Simulation summary

With r2SCAN, we obtain for a neutral vacancy on the palladium sublattice in half-Heusler ScPdBi (in the palladium-rich limit) an E<sub>f</sub> of 1.55 eV.